1. cubic tantalum (Ta) (Im-3m), in shear on (110) along [001], other stresses relaxed: r2SCAN (remark: not checked against measurements; approximate; only a few wavevectors were tested) σ<sub>true</sub> at first loss of stability (by phonon softening) 9.46 GPa, engineering shear strain at the onset of instability 16.2 %
2. TiN (Fm-3m), in tension along [111], other stresses relaxed: r2SCAN (remark: not checked against measurements; approximate; only a few wavevectors were tested) σ<sub>true</sub> at first loss of stability (by phonon softening) 60.9 GPa, critical engineering tensile strain ε<sub>c</sub> for the first lattice instability 15.0 %
3. Cu (Fm-3m), under a constant hydrostatic pressure of 4 GPa, in tension along [100], other stresses relaxed, stress and strain counted from the hydrostatic state: r2SCAN (remark: not checked against measurements; approximate; only a few wavevectors were tested) σ<sub>true</sub> at first loss of stability (elastic instability) 10.4 GPa, critical engineering tensile strain ε<sub>c</sub> for the first lattice instability 9.1 %
4. tetragonal molybdenum disilicide (MoSi<sub>2</sub>) (I4/mmm), C11b structure, in shear on (011) along [100], other stresses relaxed: r2SCAN (remark: not checked against measurements; approximate; only a few wavevectors were tested) σ<sub>true</sub> at first loss of stability (by phonon softening) 27.3 GPa, engineering shear strain at the onset of instability 16.8 %
5. cubic aluminum (Al) (Fm-3m), in shear on (110) along [1-10], other stresses relaxed: r2SCAN (remark: not checked against measurements; approximate; only a few wavevectors were tested) σ<sub>true</sub> at first loss of stability (by phonon softening) 6.04 GPa, engineering shear strain at the onset of instability 19.6 %
6. tetragonal tungsten disilicide (WSi<sub>2</sub>) (I4/mmm), C11b structure, in biaxial tension in (001), equal strains in the plane, free along its normal: r2SCAN (remark: not checked against measurements; approximate; only a few wavevectors were tested) σ<sub>true</sub> at first loss of stability (by phonon softening) 36.6 GPa, in-plane equibiaxial strain ΔL/L<sub>0</sub> at which the lattice first becomes unstable 12.0 %
7. cubic iridium (Ir) (Fm-3m), in uniaxial strain normal to (111), lateral lattice held: r2SCAN (remark: not checked against measurements; approximate; only a few wavevectors were tested) σ<sub>true</sub> at first loss of stability (by phonon softening) 41.1 GPa, critical engineering tensile strain ε<sub>c</sub> for the first lattice instability 8.1 %
8. cubic platinum (Pt) (Fm-3m), in shear on (110) along [001], other stresses relaxed: r2SCAN (remark: not checked against measurements; a lower, probably false magnetic state was set aside; approximate; only a few wavevectors were tested) σ<sub>true</sub> at first loss of stability (elastic instability) 2.63 GPa, engineering shear strain at the onset of instability 5.4 %
9. RuAl (Pm-3m), in compression along [100], other stresses relaxed: r2SCAN (remark: not checked against measurements; approximate; only a few wavevectors were tested) σ<sub>true</sub> at first loss of stability (by phonon softening) 78.8 GPa, engineering compression strain at which the crystal first becomes unstable 17.2 %
10. rhombohedral lithium niobate (LiNbO<sub>3</sub>) (R3c), LiNbO3-type structure, in uniaxial strain normal to (0001), lateral lattice held: r2SCAN (remark: not checked against measurements; approximate; only a few wavevectors were tested) σ<sub>true</sub> at first loss of stability (elastic instability) 18.4 GPa, critical engineering tensile strain ε<sub>c</sub> for the first lattice instability 9.8 %
11. monoclinic gallium oxide (Ga<sub>2</sub>O<sub>3</sub>) (C2/m), β-gallia-type structure, axes b < c < a, β = 104°, in tension along [10-1], other stresses relaxed: r2SCAN (remark: not checked against measurements; approximate; only a few wavevectors were tested) σ<sub>true</sub> at first loss of stability (elastic instability) 15.4 GPa, critical engineering tensile strain ε<sub>c</sub> for the first lattice instability 9.9 %
12. cubic nickel monoaluminide (NiAl) (Pm-3m), under a constant hydrostatic pressure of 8 GPa, in tension along [100], other stresses relaxed, stress and strain counted from the hydrostatic state: r2SCAN (remark: not checked against measurements; approximate; only a few wavevectors were tested) σ<sub>true</sub> at first loss of stability (elastic instability) 34.4 GPa, critical engineering tensile strain ε<sub>c</sub> for the first lattice instability 37.5 %
13. cubic cobalt disilicide (CoSi<sub>2</sub>) (Fm-3m), fluorite-type structure, in uniaxial strain normal to (111), lateral lattice held: r2SCAN (remark: not checked against measurements; approximate; only a few wavevectors were tested) σ<sub>true</sub> at first loss of stability (by phonon softening) 35.5 GPa, critical engineering tensile strain ε<sub>c</sub> for the first lattice instability 24.6 %